Formula, Space group, Functional, Average Bader volume of Zn [Å3], Average Bader volume of Mo [Å3], Average Bader volume of Te [Å3], Average Bader volume of O [Å3]
Zn2MoO4(TeO3), P21, r2SCAN meta-GGA, 9.8, 10.8, 18.6, 15.3